Computed values

compound, symmetry, theory, ΔE_f [eV per atom]
Pb₂Li₂S₃, "C2/m, monoclinic", DFT-PBEsol, -0.87